First-principles data

Formula & Space group & Case & Functional & Remark & Defect formation energy [eV] \\
\hline
TiRhP & P31m & neutral Rh-on-Ti antisite, 27-atom cell, from the pure elements & DFT-HSE06 & doubtful: it includes the strain energy of another functional's geometry & 1.75 \\
NpCo$_{2}$ & No. 227 & neutral cobalt vacancy defect, Np-rich limit, 24-atom supercell & DFT-PBEsol & doubtful & 1.52 \\
W5AlN6 & P3m1 & neutral W-on-Al antisite, 48-atom cell, from the pure elements & DFT-PBEsol & - & 2.50 \\
MnCo$_{2}$Al & No. 123 & neutral cobalt vacancy defect, relative to the pure elements, supercell of 32 atoms & r2SCAN+rVV10 & doubtful: it includes the strain energy of another functional's geometry & 2.06 \\
Nb$_{6}$InS$_{8}$ & No. 143 & neutral indium antisite on the sulfur site (site 4 of 4), relative to the pure elements, supercell of 30 atoms & DFT-r2SCAN & - & 3.89 \\
Sc2Co3Pt & R-3m & neutral O interstitial, 24-atom cell, from the pure elements & DFT-r2SCAN & doubtful & -2.38 \\
Pd$_{14}$InSb & No. 123 & neutral indium antisite on the palladium site (site 2 of 5), relative to the pure elements, supercell of 32 atoms & DFT-PBEsol & - & -1.65 \\
Hf$_{2}$PdAl$_{3}$ & No. 194 & neutral aluminum antisite on the hafnium site, relative to the pure elements, supercell of 36 atoms & DFT-PBEsol & - & 0.75 \\
Pt$_{2}$Ni$_{3}$CuAl$_{6}$ & No. 38 & neutral nickel antisite on the aluminum site (next to 6 Al, 2 Cu, 2 Ni and 4 Pt), relative to the pure elements, supercell of 24 atoms & PET-OMat-S (machine-learned potential) & - & 0.66 \\
TiTa2Mo5 & I4/mmm & neutral Ti-on-Ta antisite, 32-atom cell, from the pure elements & DFT-r2SCAN & - & 0.28 \\
Sr$_{2}$RuRhGe$_{2}$ & No. 115 & neutral strontium vacancy defect, relative to the pure elements, supercell of 24 atoms & PET-OMat-S (machine-learned potential) & doubtful: it relaxed to a cell whose proportions differ from the given one's by over 8% & 1.80 \\
GaAl4B3P8 & Cm & neutral P vacancy (site 5 of 6), 32-atom cell, from the pure elements & DFT-r2SCAN & - & 2.47 \\